Computed values

| Formula | Symmetry | Theory | Remark | Result |
|---|---|---|---|---|
| zinc-blende Sn0.5Si0.5 | - | GGA-PBEsol | - | shear modulus (Hill average) 38.43 GPa; Young's modulus (Hill average) 95.60 GPa; Poisson's ratio (Hill average) 0.244; longitudinal speed of sound in a polycrystal 5.004 km/s; transverse speed of sound in a polycrystal 2.913 km/s; elastic Debye temperature 321.1 K |
| In2GaSb3 (indium gallium antimonide) | Imm2 | GGA-PBE | doubtful | shear modulus (Hill average) 20.76 GPa; Young's modulus (Hill average) 52.90 GPa; Poisson's ratio (Hill average) 0.274; Vickers hardness (empirical estimate) 3.134 GPa; longitudinal speed of sound in a polycrystal 3.525 km/s; transverse speed of sound in a polycrystal 1.966 km/s |